Calculated properties

Q: What does PBEsol give for an In substitutional on Ge in A15 Mo3Ge (sublattice concentration 1/8)?
A: The energy of substitution is 1.37 eV.

Task: estimate the r2SCAN+D3(BJ) result for the (001) monoclinic HfSnO4 surface (P2/c) (10.5 Å thick film).
Answer: surface energy 1.90 J/m^2